Computed values

[r2SCAN+U] Ba6 Fe4 Ga2 O21 Si3 in P2, #3: modulus of elasticity in shear = 38 GPa, Young's modulus = 99 GPa